compound & space group & system & method & result \\
\hline
GeNi & - & (100)-oriented slab, with a thickness of about 8 Å & DFT (PBE) & E_vac − E_F 4.6 eV \\
Ge2S5SbSc & P3m1 & 2D sheet, 1-layer & HSE06 hybrid DFT & calculated smallest direct gap 1.102 eV \\